First-principles data

## amorphous 4:2:3 indium-gallium-zinc oxide, Zn atom (bonded to 5 O; to 4 O without the defect; 3.63 Å from the defect) at interstitial H (charge -1; as a hydroxyl; nearest metals Ga at 2.2 Å, Zn at 2.2 Å, Ga at 2.5 Å, Zn at 2.6 Å and In at 3.1 Å)
r2SCAN meta-GGA results
remark: such values missed their lab check; a learned potential made the glass; metals trap two of the electrons, and in HSE06 such forms are almost never as stable as charge +1; includes a lasting rearrangement of the glass
QCC C_Q for Zn-67: 24.1 MHz
quadrupolar asymmetry parameter ηQ: 0.50

## ZrCl2Br⁺ formation from gas-phase ZrCl2Br2 (e⁻ + ZrCl2Br2 → ZrCl2Br⁺ + Br + 2e⁻)
B2GP-PLYP-D3(BJ)//ωB97X-D3(BJ) results
remark: not checked against measurements
Eth (thermochemical, 0 K): 12.06 eV

## zinc-blende indium antimonide (space group F-43m, no. 216), copper substitutional on indium
DD-RSH-CAM results
remark: this charge state isn't settled
nearest-neighbour Cu–Sb distance, charge state 0: 2.55 Å
magnitude of the Cu displacement from its lattice site for defect charge 0: 0.07 Å
nearest-neighbour Cu–Sb distance, charge state -1: 2.56 Å
magnitude of the Cu displacement from its lattice site for defect charge -1: 0.07 Å
nearest-neighbour Cu–Sb distance, charge state -2: 2.57 Å
magnitude of the Cu displacement from its lattice site for defect charge -2: 0.08 Å

## amorphous In-Ga-Zn oxide (In:Ga:Zn = 5:1:3), Ga atom (bonded to 4 O at 1.80 to 1.92 Å), defect-free, quenched sample 1
LAK on r²SCAN geometries results
remark: such values missed their lab check; a learned potential made the glass
⁷¹Ga quadrupole coupling C_Q (eQV_zz/h): -19.1 MHz